Cu3VO4 (copper(I) vanadate) [I-42m, tetragonal] / r2SCAN+rVV10 / E_f -1.36 eV atom⁻¹
La4Pt3Si [Pmn21, orthorhombic] / r²SCAN / E_f -1.12 eV atom⁻¹